{"formula": "one-layer GaInS2Se sheet isostructural with α-In2Se3, atomic layers S-Ga-Se-In-S counted from the bottom", "case": "the polar form is the one with its fourfold metal below, lowest form kept from a search in a 2×2 cell, on the polar form's lattice, space group Cm", "xc": "r2SCAN+rVV10", "remark": "not checked against measurements; only roughly relaxed, and may have returned to the polar or another known form", "E − E_polar [meV per 5-atom cell]": 81.00, "absolute electrostatic potential step across it [V]": 0.14, "thickness between the outermost atomic planes [Å]": 6.87}
{"formula": "beta-Ga2O3", "sg": "C2/m, no. 12", "case": "V_Ga-Hf_Ga associate, lowest formation energy configuration for each q", "xc": "DFT (r2SCAN)", "remark": "not checked against measurements", "lowest eigenvalue of the elastic dipole tensor in charge state -2, with the Fermi level at the VBM (positive for lattice expansion) [eV]": 1.6, "middle eigenvalue of the elastic dipole tensor, charge state -2, EF at the valence band maximum (positive for lattice expansion) [eV]": 8.6, "P1 in the -2 charge state for EF = Ev (elastic dipole principal values ordered P1 ≥ P2 ≥ P3, positive for dilatation of the crystal) [eV]": 18.1}
{"formula": "gadolinium-doped HfO2, monoclinic P21/c polymorph, 12.5% cation-site substitution, 3.12% of O sites vacant as compensation", "case": "epitaxial constraint: polar phase (001), biaxial strain -2%, orientation of lowest energy for this phase, 1 SQS, Hf28Gd4O62", "xc": "DFT (PBEsol)", "remark": "not checked against measurements", "energy relative to the polar orthorhombic Pca2_1 film [meV per formula unit]": -14.4}
{"formula": "reconstructed amorphous SiO2 with F", "case": "one impact of a neutral 50 eV Ar atom, incident along the surface normal, aim point 0.1 Å from the topmost Si, trajectory 0.89 Å from F (0.8 Å above the top) and 0.10 Å from Si (0.4 Å below the top), T = 0 K", "xc": "DFT (r2SCAN)", "remark": "not checked against measurements; one trajectory, not a mean; a learned potential made the glass", "ΔE from the pre-impact slab and free projectile to the relaxed slab and everything that left it, at rest [eV]": 6.25}
{"formula": "Al(Me-amd) adsorbed on Al-terminated Ni2Al3(10-11)", "case": "Me-amd: N,N'-dimethylacetamidinate", "xc": "RPBE//rev-vdW-DF2", "remark": "the same calculation in rev-vdW-DF2 missed its lab check", "formation energy (reference phases: Al(s), CH4(g), NH3(g), H2(g)) [eV]": 4.55}
{"formula": "titanium tantalum nitride TiTaN2", "sg": "I4_1/amd, no. 141", "case": "point defect O_i, most stable site, O next to 2 Ti and 2 Ta and 4 N, O taken from H2O with release of H2", "xc": "PBEsol on rescaled r2SCAN geometries", "remark": "not checked against measurements; the real crystal is probably full of vacancies, unlike this ideal one", "heat of solution without zero-point correction [eV]": 4.03, "ΔE_sol (with r2SCAN ZPE correction) [eV]": 3.85}
{"formula": "amorphous indium gallium oxide with an atomic In:Ga ratio of 1:5", "case": "O atom (bonded to 3 Ga at 1.84 to 1.98 Å), defect-free, melt-quenched sample 7", "xc": "LAK on r2SCAN geometries", "remark": "such values missed their lab check; a learned potential made the glass", "¹⁷O quadrupolar coupling constant C_Q [MHz]": 4.74}
{"formula": "hafnium nitride HfN", "sg": "Fm-3m, no. 225", "case": "Y diffusing by the vacancy mechanism, on the Hf sublattice, in a pair with one Hf vacancy", "xc": "PBEsol on r2SCAN geometries", "remark": "the same calculation in r2SCAN missed its lab check", "extrinsic diffusion activation energy (fixed vacancy concentration) [eV]": 4.80}
{"formula": "atomic O adsorbed on Ru/Si-terminated CsCl-type RuSi(110) precovered with 14.4 Si per nm²", "case": "surface cell area 0.97 nm²", "xc": "rev-vdW-DF2", "remark": "this method missed its lab check on clean surfaces", "formation energy relative to H2O(g) and H2(g) [eV]": -1.47, "shift in adsorption energy vs. the clean surface (positive if weaker) [eV]": -1.24}
{"formula": "aluminum arsenide AlAs", "sg": "F-43m, no. 216", "case": "uniaxial tension along [111] superimposed on a constant hydrostatic tensile stress of 2 GPa, other stress components relaxed, stress and strain relative to the hydrostatic state", "xc": "DFT (PBEsol)", "remark": "not checked against measurements", "ideal tensile strength σ_ideal at the first Cauchy stress maximum [GPa]": 12.2, "engineering tensile strain at peak stress [%]": 16.2}
{"formula": "amorphous gallium zinc oxide with an atomic Ga:Zn ratio of 1:2", "case": "O atom (bonded to 2 Ga and 1 Zn; 2.32 Å from the defect) at interstitial H (charge -1; as a hydroxyl; nearest metals Ga at 2.3 Å, Zn at 2.4 Å, Ga at 2.6 Å, Ga at 2.7 Å and Zn at 2.8 Å)", "xc": "DFT (r2SCAN)", "remark": "such values missed their lab check; a learned potential made the glass; it may ionize in a larger cell; metals trap two of the electrons, and in HSE06 such forms are almost never as stable as charge +1", "¹⁷O quadrupolar coupling constant C_Q [MHz]": 4.19, "quadrupolar asymmetry": 0.88}
{"formula": "bismuth interstitial in amorphous Ta50Si20N30", "case": "optimized from starting points in the largest free-volume pockets, avg. over sites", "xc": "PBEsol on r2SCAN geometries", "remark": "the same calculation in r2SCAN missed its lab check; a learned potential made the glass; an estimate, as the glass settled further at some sites; single hops understate the barrier to diffusion", "saddle-point energy of the lowest-barrier hop relative to bulk Bi [eV]": 4.51}
{"formula": "wurtzite GaN", "case": "V_Ga-Zn_Ga associate, charge -1, spin 3/2, about C1 symmetry, nucleus: Ga with 4 N at 1.93 to 1.95 Å, 3.86 Å from the atom with the most spin", "xc": "DD-PBE0 on HSE06 geometries", "remark": "the isotropic part lacks core polarization", "⁶⁹Ga isotropic hyperfine coupling [MHz]": -31.3, "dipolar hyperfine coupling T(⁶⁹Ga) (A∥ = A_iso + 2T) [MHz]": -0.46}
{"formula": "a-InGaZnO4 at a low density of 5.53 g/cm³", "case": "In atom (bonded to 5 O; 2.97 Å from the defect) at interstitial H (charge +1; as a hydroxyl; nearest metals Ga at 2.3 Å, Zn at 2.3 Å, Zn at 2.7 Å, Ga at 2.8 Å and In at 3.0 Å)", "xc": "DFT (r2SCAN)", "remark": "such values missed their lab check, which had only other elements; a learned potential made the glass", "¹¹⁵In quadrupolar coupling constant C_Q [MHz]": -50, "quadrupolar asymmetry": 0.59}
{"formula": "splitting of chemisorbed SiHI2 into adsorbed SiI2 and a hydrogen adatom on Si-terminated Mo5Si3(110)", "xc": "rev-vdW-DF2", "remark": "not checked against measurements", "ΔrE for separately adsorbed species [eV]": -0.18}
{"formula": "SiO2 on the (001) surface of relaxed Si0.25Ge0.75", "case": "Ge dangling bond (backed by two Ge and one Si) (charge 0; spin moment 1 μB; 0.5 Å into the Si0.25Ge0.75 from the interface; nearest its centre are Ge at 0.0 Å, Si at 2.4 Å and Ge at 2.5 Å) in a stack", "xc": "PBEsol on HSE06 geometries", "remark": "atoms' shifts narrowly missed their lab check; one small model of the interface; the alloy is an ordered stand-in", "defect-induced initial-state Ge 2p binding-energy shift averaged over 2 atoms 3.8 Å from the defect center [eV]": -0.02, "defect-induced initial-state Si 2p CLS of a single atom at 3.9 Å from the centre of the defect [eV]": -0.02, "defect-induced initial-state Si 2p binding-energy shift averaged over 2 atoms 4.1 Å from the defect center [eV]": -0.03, "defect-induced initial-state O 1s binding-energy shift averaged over 2 atoms 4.1 Å from the defect center [eV]": -0.03, "defect-induced initial-state Ge 2p binding-energy shift averaged over 2 atoms 4.2 Å from the defect center [eV]": -0.01}
{"formula": "O diffusion along the coincidence interface of Rh(111) with Al-terminated α-Al2O3(0001)", "case": "matched at 3:1 surface cells, rotated by 30°, Al2O3 strained by -2.2% and -2.2%", "xc": "DFT (r2SCAN)", "remark": "this method missed its lab check; an idealized interface; some host atoms leave their sites in the lowest form; the cell's two interfaces act on each other across the thin layer", "sum of migration energy along [-101] and any defect formation energy [eV]": 1.19, "sum of migration energy along [1-21] and any defect formation energy [eV]": 1.19}
{"formula": "diamond cubic Si", "sg": "Fd-3m", "case": "Bi on Si's site next to interstitial Si, net spin 0 μB at charge +1 and 1 μB at charge 0, in a metastable form at charge 0", "xc": "DD-r2SCAN", "remark": "from an extrapolated curve; such barriers missed their lab check, and real ones can be far lower", "classical barrier to electron trapping by the defect in charge state +1, from configuration-coordinate curves [eV]": 0.13}
{"formula": "near-interface V_Ga at Al2SiO5/GaN(0001)", "case": "interface 1 (Al2SiO5 on Ga-polar GaN(0001)), 3.5 Å into the GaN", "xc": "TASK", "remark": "one site in one model; the defect moves or rebonds away from this site; includes a wider rearrangement of the stack; the same calculation in HSE06 missed its lab check", "(+3/+2) charge transition level above the VBM of GaN [eV]": 0.85, "(+2/-1) charge transition level above the VBM of GaN [eV]": 1.39, "(+2/-2) charge transition level above the VBM of GaN [eV]": 1.39}
{"formula": "cation-codoped polar orthorhombic Hf0.5Zr0.5O2 containing Al (6.25% of cation sites) and P (6.25% of cation sites)", "case": "fully relaxed Hf14Zr14Al2P2O64 supercell, one special quasi-random structure", "xc": "r2SCAN+rVV10", "average volume per cation [Å³]": 33.40, "mean polar shift of the anions from ideal fluorite positions [Å]": 0.197}
{"formula": "Cl-terminated Si0.5Ge0.5(100)-(2×1) surface with one Cl per dimer atom", "case": "etch step (*GeCl)(*Si)2SiCl + H(g) → (*Si)2SiHCl + *GeCl• (H• breaking the Si-Ge dimer bond, from the Si side), one Si whose initial neighbour distances are Cl 2.05, Si 2.35, Si 2.36, Ge 2.47 Å, in a 1.22 nm² cell", "xc": "r2SCAN+rVV10", "remark": "not checked against measurements; one random arrangement of the alloy", "reaction energy from the separated reactants to the product [eV]": -1.53}
{"formula": "reaction TiCpCl3* + Si* → TiCpCl2* + SiCl* on Si/Ti-terminated Ti5Si3(0001)", "xc": "harmonic transition-state theory on r2SCAN+rVV10//rev-vdW-DF2", "remark": "the same calculation in rev-vdW-DF2 missed its lab check on barriers; run without spin, with rev-vdW-DF2's change with spin added; the program warned about an electronic state", "log₁₀(k1/s⁻¹), forward step, per site with θ = 1 for each adsorbed reactant, T = 200 °C": -4.4, "log₁₀(k1/s⁻¹), forward step, per site with θ = 1 for each adsorbed reactant, T = 300 °C": -1.5, "log₁₀(k1/s⁻¹), forward step, per site with θ = 1 for each adsorbed reactant, T = 400 °C": 0.5}
{"formula": "cubic diamond (C)", "case": "point defect Pd_C, charge 0, spin 1, about C3v symmetry, nucleus: C with 4 C at 1.48 to 1.56 Å, 2.59 Å from the atom with the most spin, mean of 6 alike", "xc": "PBEsol on HSE06 geometries", "A_iso(¹³C) [MHz]": -2.42, "anisotropic ¹³C HFC A_aniso (A∥ = A_iso + 2A_aniso) [MHz]": 0.78, "spin-up minus spin-down electron count in the atom's Voronoi cell [electrons]": 0.017}
{"formula": "initially bare bixbyite Y2O3(111), after replacing 4.6 O per nm² by 2 Br each", "case": "1.94 nm² cell", "xc": "r2SCAN+rVV10", "remark": "a rebuilt layer, which a real surface needn't reach", "⟨q_Bader⟩, added Br, CN_Y = 3 [e]": -0.72, "mean Br-Y bond length for added Br bonded to 3 Y [Å]": 2.931}